[r²SCAN] ZrNiRuAl in F-43m: unscreened Drude ħω_p = 4.00 eV, lowest plasmon frequency = 15.76 eV, α_s (opaque sample) = 49 %, luminous transmittance T_lum for a 10 nm thin film = 28 %, mean imaginary dielectric constant ε₂ due to interband transitions at wavelengths of 800 to 2500 nm = 27
[r²SCAN] barium strontium rhodium oxide Ba3SrRh2O9 in P-3m1: electronic density of states at the Fermi level N(E_F) = 0.22 per eV per atom
[r²SCAN] yttrium zirconium tantalum nitride YZrTaN3 in P21/m: average QTAIM charge of Y = 1.90 e, average QTAIM charge of Zr = 2.02 e, average QTAIM charge of Ta = 1.64 e, average QTAIM charge of N = -1.85 e
[r2SCAN+U] BaMn(PO4)F2 in P21/c: largest on-site spin moment (sphere-integrated) = 3.33 μ_B, total energy of the lowest non-AM ordering minus that of the lowest AM ordering = -1.7 meV per magnetic atom
[r²SCAN] LaNi4Al intermetallic in Cmmm: aluminum 3p occupation number per atom = 2.4, DOS-weighted average of E − E_F over occupied Al 3p states = -3.35 eV
[r²SCAN] CaZn2Sn2 intermetallic in P4/nmm: real permittivity ε′ at 633 nm = 11, imaginary permittivity ε″ at 633 nm = 27
[r²SCAN] CePt3Be2 intermetallic in P6/mmm: formation energy from the elements = -1.0 eV per atom
[r²SCAN] sodium lithium iridium chloride NaLiIrCl6 in P-31c: Ir atomic magnetic moment μ(Ir) = 0.51 μ_B, Cl atomic magnetic moment μ(Cl) = 0.05 μ_B
[r2SCAN+rVV10] cesium actinium uranium sulfide Cs2AcUS4 in P2/m: net magnetic moment μ = 0.4 Bohr magnetons per atom
[r2SCAN+rVV10] barium silver telluride BaAg2Te2 in P-1: electron effective mass along a direction 28° from [101] = 0.16 m_0, electron effective mass along a direction 12° from [10−1] = 0.21 m_0, electron effective mass at 4° from the b axis = 0.29 m_0
[r²SCAN] strontium aluminum germanide SrAl2Ge2 in Pnma: real permittivity ε′ at 633 nm = 29, imaginary permittivity ε″ at 633 nm = 17
[r²SCAN] Ni3Rh3Pt intermetallic in R-3: density of states at the Fermi energy including spin-orbit interaction = 1.15 per eV per atom, cohesive energy with SOC = 4.94 eV per atom
[r²SCAN] Ba3ZnNb2O9 (barium zinc niobate) in P-3m1: E_hull = 0.0 meV/atom, cohesive energy = 6.08 eV per atom, theoretical density = 6.50 g/cm^3 [measured: density = 6.511 g/cm³ (1:2 ordered hexagonal perovskite, theoretical density from lattice parameters)]
[r2SCAN+rVV10] radium yttrium gold selenide RaYAuSe3 in Cmcm: formation energy from the elements = -1.7 eV per atom
[HSE06] PbTcO4Cl in C2/m: calculated minimum vertical gap between the valence and conduction bands = 3.22 eV, calculated E_g (with SOC) = 3.05 eV, calculated SOC-corrected minimum direct gap = 3.19 eV
[r2SCAN+rVV10] rubidium lanthanum mercury telluride RbLaHgTe3 in Cmcm: calculated minimum vertical gap between the valence and conduction bands = 1.36 eV, calculated E_g (with SOC) = 1.16 eV